Computed values

compound & system & theory & density of states within about 0.2 eV of the Fermi energy [states/eV per atom] & spin polarization near E_F [%] & maximum spin magnetic moment on a single atom [μB] \\
\hline
NbMn & (010) surface slab, about 11 Å thick ({110} on the underlying cubic axes), with Cr for the outermost Mn & vdW-DF-cx & 1.088 & 13.35 & 1.477 \\